formula & space group & system & method & remark & number of unpaired electrons (q = +3) & number of unpaired electrons (q = +1) & number of unpaired electrons (q = 0) & number of unpaired electrons (q = -1) & number of unpaired electrons (q = -3) & Sr local moment for q = +3 (PAW sphere) [Bohr magnetons] \\
\hline
B-Nb2O5 & C2/c & Sr on Nb's site & r2SCAN meta-GGA & the spin is unsure & 2 & 0.0 & 1 & 0.0 & 0.0 & 0.00 \\